Calculated properties

1. bare Ge(100), with buckled dimers (p(2×2)), C atom (bonded to 3 F and C) of intact adsorbed CF3COOH, coverage 0.78 per nm²: r2SCAN ΔSCF on r2SCAN+rVV10 geometries (remark: not checked against measurements) initial-state contribution to the C 1s core-level shift relative to C bonded to 3 F and C in gas-phase CF3COOH -0.90 eV
2. bare β-Si3N4(0001), C atom (bonded to 2 F and C) of intact adsorbed hexafluorobutadiene, coverage 0.67 per nm²: r2SCAN ΔSCF on r2SCAN+rVV10 geometries (remark: not checked against measurements; the surface is metastable, as it has a lower form; at best metastable, as a reacted form is lower) initial-state contribution to the C 1s core-level shift relative to C bonded to 2 F and C in gas-phase C4F6 1.50 eV
3. bare (110)-oriented molybdenum surface, C atom (in C5H5Co; bonded to H, 2 C and Co; one of 5 alike) of the adsorbed product of the step Co(C5H5)(CO)* → Co(C5H5)* + CO* (earlier: CoCp(CO)2 dissociates at its bond to CO), 0.89 nm⁻² coverage: r2SCAN ΔSCF on r2SCAN+rVV10 geometries (remark: not checked against measurements; the product may have lower forms) initial-state part of the C 1s shift (relative to C bonded to H, 2 C and Co in gaseous CoCp(CO)2, after adding the adsorbate-free surface's work function) 0.20 eV
4. cubic diamond (C), complex of H at an interstitial site and substitutional Be, charge -1, atom: C with 1 H at 1.12 Å, 3 C at 1.52 to 1.53 Å and 1 Be at 1.87 Å, 1.1 Å from the defect: r2SCAN ΔSCF (remark: such values missed their lab check; one k-point can split like atoms by about 0.3 eV) initial-state contribution to the C 1s core-level shift relative to the perfect crystal -1.31 eV, ΔEB(C 1s) due to final-state effects (vs. the pristine host) -0.03 eV
5. fluorinated anatase TiO2(101), with 5.2 terminal F and 5.2 bridging F per nm², C atom (bonded to 2 O and C) of intact adsorbed acetic acid, coverage 0.86 per nm²: r2SCAN ΔSCF on r2SCAN+rVV10 geometries (remark: not checked against measurements) initial-state contribution to the C 1s core-level shift relative to C bonded to 2 O and C in gas-phase AcOH 2.51 eV
6. amorphous SiO2 with a surface OH density of 4.1 nm⁻², C atom (bonded to 3 H and Al; one of 2 alike) of intact adsorbed AlMe2(OiPr), 0.69 nm⁻² coverage: r2SCAN ΔSCF on r2SCAN+rVV10 geometries (remark: not checked against measurements; one small patch, and a learned potential made the glass; the surface is metastable, as it has a lower form; at best metastable, as a reacted form is lower) initial-state part of the C 1s shift (relative to C bonded to 3 H and Al in gaseous AlMe2(OiPr)) 0.09 eV
7. 4H-SiC(11-20) with an overlayer of SiO2, C atom (bonded to 3 Si at 1.77 to 1.78 Å; 2.1 Å from the defect's centre; 2.0 Å into the 4H-SiC from the interface) at a Si vacancy (charge -3; spin moment 1 μB; 3.8 Å into the 4H-SiC from the interface) in a stack: PBEsol ΔSCF on HSE06 geometries (remark: atoms' shifts narrowly missed their lab check; one small model of the interface) contribution of initial-state effects to the carbon 1s XPS shift compared with the same atom without the defect -2.80 eV, final-state term of ΔEB(C 1s) relative to the same atom in the defect-free model -0.12 eV
8. bare Ir(111), C atom (bonded to 3 H and C; one of 9 alike) of intact adsorbed Ta(NtBu)(NEt2)3, coverage 0.63 per nm²: r2SCAN ΔSCF on r2SCAN+rVV10 geometries (remark: not checked against measurements) initial-state part of the C 1s shift (relative to C bonded to 3 H and C in gaseous Ta(NtBu)(NEt2)3, a mean over 9 such atoms, after adding the adsorbate-free surface's work function) 2.00 eV
9. clean NiSi(010) slab (Miller indices referred to the Pnma cell with b shortest), C atom (bonded to 3 H and C; one of 6 alike) of intact adsorbed SiH2(NHtBu)2, 0.44 nm⁻² coverage: r2SCAN ΔSCF on r2SCAN+rVV10 geometries (remark: not checked against measurements; the thin slab distorts; the surface is metastable, as it has a lower form) initial-state part of the C 1s shift (relative to C bonded to 3 H and C in gaseous SiH2(NHtBu)2, after adding the adsorbate-free surface's work function) 1.14 eV
10. bare, unpassivated (-111) surface of the monoclinic polymorph of HfO2, C atom (bonded to O and Co; one of 5 alike) of intact adsorbed dicobalt hexacarbonyl tert-butylacetylene, 0.76 nm⁻² coverage: r2SCAN ΔSCF on r2SCAN+rVV10 geometries (remark: not checked against measurements; at best metastable, as a reacted form is lower) initial-state part of the C 1s shift (relative to C bonded to O and Co in gaseous CCTBA, a mean over 6 such atoms) -0.04 eV
11. bare (111)-oriented copper surface, C atom (bonded to 3 H and O; one of 4 alike) of intact adsorbed Si(OMe)4, 1.14 nm⁻² coverage: r2SCAN ΔSCF on r2SCAN+rVV10 geometries (remark: not checked against measurements) initial-state part of the C 1s shift (relative to C bonded to 3 H and O in gaseous Si(OMe)4, after adding the adsorbate-free surface's work function) 1.29 eV
12. bare TiSi2 (001) substrate (C54 phase), C atom (in C5H5Co; bonded to H, 2 C and Co; one of 5 alike) of reacted CoCp(CO)2 (split into C5H5Co (on Si and Ti), CO (on Ti) and CO (on Si and Ti)), 0.64 nm⁻² coverage: r2SCAN ΔSCF on r2SCAN+rVV10 geometries (remark: not checked against measurements; the thin slab distorts; the surface is metastable, as it has a lower form; other products may be lower) initial-state part of the C 1s shift (relative to C bonded to H, 2 C and Co in gaseous CoCp(CO)2, after adding the adsorbate-free surface's work function) -0.42 eV
13. bare zinc-blende ZnS(110), C atom (bonded to H and 2 C; one of 3 alike) of intact adsorbed pyridine, 0.82 nm⁻² coverage: r2SCAN ΔSCF on r2SCAN+rVV10 geometries (remark: not checked against measurements) initial-state part of the C 1s shift (relative to C bonded to H and 2 C in gaseous pyridine, a mean over 3 such atoms) 1.32 eV
14. amorphous InGaZnO4 with a surface OH density of 6.9 nm⁻², C atom (in a molecule with no bond to the surface; bonded to O and Co; one of 2 alike) of intact adsorbed CoCp(CO)2, 0.86 nm⁻² coverage: r2SCAN ΔSCF on r2SCAN+rVV10 geometries (remark: not checked against measurements; one small patch, and a learned potential made the glass; the surface is metastable, as it has a lower form) initial-state part of the C 1s shift (relative to C bonded to O and Co in gaseous CoCp(CO)2) 0.67 eV